Simulation summary

Ni5Si (space group Cm, No. 8)
functional: r2SCAN meta-GGA
volume magnetization μ_0M: 0.29 T
Fermi-level spin polarization: -54 %

LiCr2Se4 (space group P2/m)
functional: r2SCAN meta-GGA
volume magnetization μ_0M: 0.43 T
Fermi-level spin polarization: 66 %

SnLa6As4 (space group Cmcm, No. 63)
functional: r2SCAN+rVV10
volume magnetization μ_0M: 0.030 T
Fermi-level spin polarization: -3 %

AlCuNi4 (space group P-1, No. 2)
functional: r2SCAN meta-GGA
volume magnetization μ_0M: 0.19 T
Fermi-level spin polarization: -38 %

V2CrLi3Se6 (space group C2/m, No. 12)
functional: r2SCAN meta-GGA
volume magnetization μ_0M: 0.37 T
Fermi-level spin polarization: 100 %

Pd12PtAg3 (space group P4/mmm)
functional: r2SCAN meta-GGA
volume magnetization μ_0M: 0.18 T
Fermi-level spin polarization: -37 %

Sc4HfZr (space group C2/c)
functional: r2SCAN meta-GGA
volume magnetization μ_0M: 0.13 T
Fermi-level spin polarization: -4 %

IrMnBr6 (space group P-31m, No. 162)
functional: r2SCAN+U+rVV10
volume magnetization μ_0M: 0.21 T
Fermi-level spin polarization: 100 %

In4MnAgS8 (space group R3m, No. 160)
functional: r2SCAN meta-GGA
volume magnetization μ_0M: 0.15 T
Fermi-level spin polarization: 100 %

MoCrMnGa (space group F-43m)
functional: r2SCAN meta-GGA
volume magnetization μ_0M: 1.04 T
Fermi-level spin polarization: 46 %

MnMg2Lu3S8 (space group R-3m, No. 166)
functional: r2SCAN meta-GGA
volume magnetization μ_0M: 0.15 T
Fermi-level spin polarization: 100 %

Bi6Sr5Ba5 (space group Amm2, No. 38)
functional: r2SCAN+rVV10
volume magnetization μ_0M: 0.036 T